Task: estimate the HSE06 on r2SCAN geometries result for R3m-phase InGaZnO$_{4}$ doped on the Zn site at Re/(Re + Zn) = 11.1 at.% (1.4×10²¹ Re atoms/cm³) (crystal with separate Ga and Zn layers, periodic neutral impurities, cell held at the host r2SCAN lattice, point group 1 at the dopant, SOC neglected) (remark: not checked against measurements; another form is close in energy, and other methods may prefer it).
Answer: theoretical average energy of the lowest majority-spin dopant band in the gap above the VB edge 1.23 eV, theoretical bottom of the lowest majority-spin dopant-induced band in the gap, with respect to the VBM 1.23 eV, theoretical upper edge of the lowest majority-spin in-gap impurity band above the VBM 1.25 eV, occupancy of the lowest majority-spin impurity band in the band gap 100 %, share on Re of the lowest majority-spin impurity band in the gap 69 % and Re neighbor projection of the lowest majority-spin in-gap impurity band 17 %